## monoclinic AgPbI3 (C2/m)
DFT-r2SCAN results
net spin moment: 0.0 μB per atom

## tetragonal MnAlSi (P4/nmm)
DFT-r2SCAN results
net spin moment: 0.7 μB per atom

## monoclinic Cu4NbS4Cl (P21)
r²SCAN+rVV10 results
net spin moment: 0.0 μB per atom

## rhombohedral LuOCl (R-3m)
DFT-PBE results
net spin moment: 0.0 μB per atom